With r²SCAN, we obtain for an O atom (bonded to 3 Ga; 3.66 Å from the defect) at interstitial H (charge -1; as a hydroxyl; nearest metals Ga at 2.4 Å, Ga at 2.5 Å, In at 2.6 Å, Ga at 3.0 Å and Ga at 3.1 Å) in amorphous In-Ga-O with In:Ga = 1:5 (remark: such values missed their lab check; a learned potential made the glass; metals trap two of the electrons, and in HSE06 such forms are almost never as stable as charge +1) a quadrupole coupling C_Q of ¹⁷O of 5.45 MHz and a field-gradient asymmetry η of 0.44.